## MnFeC2O6 [R32], 2 + 2 superlattice
WC results
remark: not the ground state; doubtful: the run may have ended in a false, metastable or unconverged electronic or spin state
magnetization M: 0.58 μ_B/atom

## TiVSiGe [Pmmm, No. 47], (2+2) SL
PBEsol results
calculated band gap: 0.00 eV

## HfZrTi2Nb2N6 [P3m1], 2 + 2 superlattice
AM05 results
volume per atom: 10.5 Å³/atom

## WGeSi [I4mm, No. 107]
PET-OMAD-S (machine-learned potential) results
single-crystal elastic constant C44: 152.9 GPa
maximum phonon frequency at Γ (simulation cell): 355.4 cm-1

## TiZrGe [Cmcm]
r2SCAN results
E$_f$: -0.69 eV/atom

## SnSi$_2$CGe$_2$ [Imm2, No. 44]
PBEsol results
electronic density of states near the Fermi level (within about 0.4 eV): 0.208 states/eV per atom

## Ni$_3$Sn$_2$Sb$_2$ [Cm, No. 8]
LDA results
electronic density of states near the Fermi level (within about 0.4 eV): 0.429 states/eV per atom

## indium monosulfide, sheet, 2L, parallel, top-layer S over bottom-layer In
PBE+D3(BJ) results
lattice parameter a: 3.870 angstrom
mean nearest-neighbour distance: 2.532 angstrom
z$_{max}$ − z$_{min}$ of the atomic positions: 13.23 angstrom
centre-to-centre interlayer spacing: 8.051 angstrom

## boron phosphide, sheet, untwisted bilayer, B facing a hollow of the other layer
LDA results
remark: doubtful
ionization potential (IP): 5.26 eV

## Li$_6$O$_2$BrCl [P4/mmm, No. 123], (1+1) SL
PBEsol results
calculated band gap: 4.53 eV

## zirconium disulfide, sheet, 180°-twisted bilayer, S-on-Zr stacking
LDA results
remark: doubtful
electron affinity: 5.69 eV

## InGaSeTe, sheet, 180°-twisted bilayer, Te-on-In stacking
MACE-MPA-0+D3(BJ) (machine-learned potential) results
interlayer binding energy of the bilayer: 0.281 J/m2